First-principles data

## hydroxylated wurtzite ZnO(0001), with 5.6 bridging OH per nm², surface Zn atom (bonded to 4 O, and to Cl of the adsorbate; 1.0 Å below the adsorbate-free surface's top heavy atom) beside intact adsorbed BCl3, coverage 0.92 per nm²
r2SCAN+rVV10 results
remark: the slab has an unscreened polarization field; at best metastable, as a reacted form is lower; a bond of the surface opens
shortest Zn–O bond length: 2.05 Å
d_max(Zn–O): 2.15 Å
Zn–Cl bond length to the adsorbate: 2.61 Å